Task: estimate the rVV10 result for an isolated sheet of 4H-cadmium bromide (4 layers).
Answer: electron affinity χ 4.76 eV

Task: estimate the DFT (LDA) result for Br on the S site in chalcopyrite CuBS2 (1 in 16) (remark: doubtful).
Answer: total magnetic moment per cell 0.000 μ_B and maximum atom-resolved spin moment 0.000 μ_B

Task: estimate the DFT-r2SCAN result for a neutral Ga-on-As antisite defect (site 2 of 3) in In4Ga2As3Sb3 in #6 (24-atom cell, from the pure elements) (remark: doubtful: it includes the strain energy of another functional's geometry).
Answer: formation energy 1.41 eV

Q: What does DFT-r2SCAN give for a neutral Zn-on-Mg antisite defect (site 1 of 2) in Mg2SnZnO4 in #6 (32-atom cell, from the pure elements)?
A: The formation energy is 2.47 eV.

Task: estimate the DFT-HSE06 result for the (100) surface plane of ordered InP0.5As0.5 in #29 (3.6 Å film).
Answer: calculated bandgap energy 2.43 eV

Task: estimate the DFT-r2SCAN result for the (110) surface of Mg2ScZn in P4mm (8.9 Å film).
Answer: workfunction 3.66 eV

Q: What does r2SCAN+SOC give for Pb on the Al site in Nb2CuAl3 in #166 (1 in 12)?
A: The calculated HOMO-LUMO gap is 0.000 eV.

Task: estimate the DFT-PBEsol result for CoNi3Ag2Al6 in I4mm.
Answer: longitudinal sound velocity vl (polycrystalline) 5.850 km s⁻¹, polycrystalline shear wave velocity 2.985 km s⁻¹ and Debye temperature from elastic constants 423.0 K

Task: estimate the PBEsol+DMFT result for a neutral H interstitial in TaCrGaC in P-6m2 (32-atom cell).
Answer: long-time d-shell moment in the paramagnet (maximum over sites) 0.793 μ_B and instantaneous d-shell moment (maximum over sites) 2.115 μ_B

Q: What does MACE-MPA-0 (machine-learned potential) give for CaMgPt2Al2 in #164?
A: The elastic stiffness constant C44 is 28.87 GPa, the isotropic Poisson ratio (VRH) is 0.283, the longitudinal sound velocity vl (polycrystalline) is 3.901 km s⁻¹, the polycrystalline shear wave velocity is 2.146 km s⁻¹ and the Debye temperature from elastic constants is 265.0 K.

Task: estimate the DFT-PBEsol result for SrAgIn in #189.
Answer: formation enthalpy -0.39 eV per atom

Q: What does HSEsol give for the (10-10) surface plane of ZrCuAl in #189 (5.7 Å film)?
A: The calculated bandgap energy is 0.00 eV.

Task: estimate the DFT-r2SCAN result for the (010) surface of Mg3LaY2Ir3 in Amm2 (12.5 Å film).
Answer: near-Fermi-level density of states (DOS, window half-width ≈ 0.2 eV) 0.445 states/eV per atom

Q: What does DFT-r2SCAN give for the (100) surface plane of HfMn4As2 in #136 (10.4 Å film)?
A: The near-Fermi-level density of states (DOS, window half-width ≈ 0.2 eV) is 0.803 states/eV per atom, the spin polarisation near the Fermi level is 0.31 % and the maximum atom-resolved spin moment is 3.710 μ_B.

Task: estimate the r2SCAN+D3(BJ) result for CaMgLa4Zn6 in #139.
Answer: near-Fermi-level density of states (DOS, window half-width ≈ 0.4 eV) 0.754 states/eV per atom and mixing energy relative to CaLa2Zn3 and MgLa2Zn3 in the P4/mmm structure -3.999 meV per atom

Task: estimate the MVS result for Ti4VGe3 in #140.
Answer: near-Fermi-level density of states (DOS, window half-width ≈ 0.4 eV) 0.792 states/eV per atom